DFT results

crystal; space group; system; functional; remark; result
Cd2SnPbAs2Sb2; C2, monoclinic; -; DFT (r2SCAN); -; "density of states within about 0.4 eV of the Fermi level 0.120 states/eV per atom; energy of mixing from CdSnAsSb and CdPbAsSb in the I212121 structure -0.067 meV/atom"
Mg3PdAl3Ge2; P-62m, hexagonal; -; DFT (r2SCAN); -; "lattice constant a 6.733 Å; lattice constant c 4.015 Å; density 4.271 g/cm³; mean distance to the nearest neighbour 2.638 Å; shortest distance between two atoms 2.595 Å"
ordered W0.5Mo0.5STe; -; Se substituting for S (Se_S) (next to 1 Mo and 2 W) in a sheet, 1 out of 12; DFT (r2SCAN); -; substitution energy 0.26 eV
VW2; I4/mmm, tetragonal; (001)-oriented surface, slab thickness = 9.2 Å; DFT (r2SCAN); -; "mean distance to the nearest neighbour 2.604 Å; distance between the film's outermost nuclei 7.317 Å; shortest distance between two atoms 2.562 Å"
ordered Cd0.5Hg0.5Se0.5Te0.5; P-4m2, tetragonal; I substituting for Te (I_Te) (next to 4 Hg), 1 out of 8; hybrid DFT (HSE06); -; "computed widest gap near the Fermi level 0.443 eV; computed gap between filled and empty levels 0.000 eV"
Ca4Pt3Ag; R-3m, rhombohedral; (10-10)-oriented surface, slab thickness = 7.1 Å; DFT (PBEsol); -; computed band gap 0.00 eV
Ga2AlAs3; Cc, monoclinic; (010)-oriented surface, slab thickness = 6.9 Å; DFT (PBEsol); -; surface energy 0.61 J/m2
Cs3Bi2Br9 perovskite; -; I substituting for Br (I_Br) (next to 1 Bi), 1 out of 18; DFT (r2SCAN); -; substitution energy 0.45 eV
Zr2WCr3; R-3m; -; PET-OMat-S (machine-learned potential); -; "elastic constant C44 56.60 GPa; highest zone-centre vibration of the computed cell 327.2 cm⁻¹; Poisson's ratio (Hill average) 0.343; longitudinal speed of sound in a polycrystal 5.292 km/s; transverse speed of sound in a polycrystal 2.588 km/s; elastic Debye temperature 343.4 K"
MgAs2O6; P-31m, trigonal; -; SevenNet-l3i5 (machine-learned potential); -; lowest optical phonon at the zone centre (negative if imaginary) 167.9 cm⁻¹
ScCu2InO4; C2/m; Cd substituting for Cu (site 2 of 3), 1 in 8; DFT (r2SCAN); -; substitution energy 0.63 eV
LaRhSn2; Cmcm, orthorhombic; (100)-oriented surface, slab thickness = 4.5 Å; HSE12s; -; computed band gap 0.00 eV
ordered Zr0.5Ti0.5S2; P2/m, monoclinic; two-dimensional (2D) nanosheet, layer count 2; BEEF-vdW; doubtful; mean electron mass 0.53 m_e
K2PbSSe; P2_1/m, monoclinic; (010)-oriented surface, slab thickness = 4.3 Å; MVS; -; electron affinity 1.11 eV
Hf4RhCu; P4/mmm, tetragonal; (110)-oriented surface, slab thickness = 9.0 Å; PET-OMAD-S (machine-learned potential); -; surface energy 1.78 J/m2
SbVS4; C2/m, monoclinic; two-dimensional (2D) nanosheet, 1L; rVV10; doubtful: the cell's symmetry or starting geometry may have kept it from a lower structure; cleavage energy 0.39 J/m2
BiSb5SeTe8; Cm, monoclinic; -; HSE06+D3; -; "lattice constant a 22.10 Å; lattice constant b 4.250 Å; lattice constant c 11.42 Å; density 6.583 g/cm³; mean distance to the nearest neighbour 2.962 Å; β of the conventional cell 115.7 °"
ordered Mo0.5W0.5O3; P4mm, tetragonal; -; HSEsol; -; "computed widest gap near the Fermi level 1.067 eV; computed gap between filled and empty levels 1.067 eV"
HfZr2S2Te4; Cm, monoclinic; -; LAK; -; density of states within about 0.4 eV of the Fermi level 0.196 states/eV per atom
CuNi3Sn2Sb; Cm, monoclinic; -; DFT (PBEsol); -; shortest distance between two atoms 2.461 Å
Mo3Pt2Cu3; P-4m2, tetragonal; neutral Cu vacancy (V_Cu) (next to 4 Cu, 4 Mo and 4 Pt), supercell of 32 atoms; r2SCAN-L; -; density of states within about 0.4 eV of the Fermi level 0.679 states/eV per atom
Pb4SnS2Se3; Cm, monoclinic; (010)-oriented surface, slab thickness = 6.4 Å; hybrid DFT (HSE06); -; computed band gap 1.00 eV
Ti4IrAg; P4/mmm, tetragonal; -; DFT (PBEsol); -; density of states within about 0.4 eV of the Fermi level 0.597 states/eV per atom
TiSe2; P63/mmc; sheet, 1 layer; r2SCAN+D3(BJ); doubtful; work function 5.40 eV
Co3Cu; P4/mmm, tetragonal; -; MEAM (force field); -; lowest optical phonon at the zone centre (negative if imaginary) 131.2 cm⁻¹
HfNi4P2; P4_2/mnm, tetragonal; (001)-oriented surface, slab thickness = 3.5 Å; DFT (PBEsol); -; surface energy 2.21 J/m2
Nb3V2C2N3; P3m1, trigonal; neutral C vacancy (Vac_C) (next to 3 Nb and 3 V), 40-atom host supercell, chemical potentials taken from the elemental phases; DFT (r2SCAN); -; defect formation energy 1.42 eV
Sc3Pd2Ge4; C2/m; As substituting for Ge (9-fold site), 1 in 12; DFT (PBEsol); -; substitution energy -0.25 eV
Ti5NbAl6; Immm, orthorhombic; Zn substituting for Al (Zn_Al) (next to 4 Al, 2 Nb and 6 Ti), 1 out of 18; DFT (PBEsol); -; density of states within about 0.4 eV of the Fermi level 0.813 states/eV per atom
ZrNbMo; Imma, orthorhombic; -; TM; -; energy of formation -0.07 eV/atom
MnRh2S4; I4_1/amd, tetragonal; Pt substituting for Rh (Pt_Rh), 1 out of 8; BEEF-vdW; doubtful; "net spin moment of the cell 0.242 μB; largest spin moment on one atom 4.007 μB"
Ag11CuSn3Sb; Pmm2, orthorhombic; neutral Ag vacancy (V_Ag) (site 6 of 6), 32-atom host supercell, chemical potentials taken from the elemental phases; r2SCAN+D3(BJ)-ATM; -; defect formation energy 0.50 eV